DFT results

We ran ωB97X on Cs2K2Mg4Sb3As in I4mm and found that its formation energy referenced to the P4mm phases of CsKMg2Sb2 and CsKMg2As2 is 12.10 meV/atom.